DFT results

According to HSE06, NiCu6 (Fmmm) (remark: doubtful: the cells may differ in a second way, such as a distortion that only some of them made, so their differences needn't come from the stated change) has an E_form of 0.08 eV per atom. According to SevenNet-0 (machine-learned potential), Cu6AgPt (P4/mmm) has an E_form of -0.02 eV per atom. According to PBEsol, LuSe (P63/mmc) has an E_form of -1.64 eV per atom. According to r2SCAN, RuNiCu5Al (Pmm2) has an E_form of -0.01 eV per atom. At the PET-OMAD-S (machine-learned potential) level, Ti3Mo5 (P4/mmm) shows an E_form of -0.14 eV per atom. At the PBEsol level, Co2Cu5 (R-3m) shows an E_form of 0.03 eV per atom. According to MACE-MPA-0 (machine-learned potential), Al3RuTa2 (P63/mmc) has an E_form of -0.45 eV per atom. According to PBEsol, Mn2CuAl2Ga (I4/mmm) has an E_form of -0.20 eV per atom. At the AM05 level, NbTaCN (R-3m) (remark: doubtful: it includes the strain energy of another functional's geometry) shows an E_form of -1.00 eV per atom. According to r2SCAN, Cu2CaO3 (Pmmn) has an E_form of -1.56 eV per atom. At the rev-vdW-DF2 level, SbInSeTe2 (R3m) shows an E_form of -0.25 eV per atom. At the SevenNet-0 (machine-learned potential) level, Co2NbTaSi4 (P-4m2) shows an E_form of -0.35 eV per atom. At the vdW-DF-C09 level, Bi2Sb2S3 (R-3m) shows an E_form of -0.40 eV per atom. According to PBEsol, CuCo5Ni2 (Cmmm) has an E_form of 0.06 eV per atom. At the LAK level, InGaAl3O8 (Cm) (remark: doubtful: it includes the strain energy of another functional's geometry) shows an E_form of -2.59 eV per atom. According to r2SCAN+SOC, Sn2GePb5 (Imm2) has an E_form of 0.15 eV per atom.